DFT results

* Th$_{2}$FeS$_{5}$ (space group C2/c), ferromagnetic: rSCAN (remark: doubtful: it includes the strain energy of another functional's geometry) ΔH$_{f}$ -1.83 eV per atom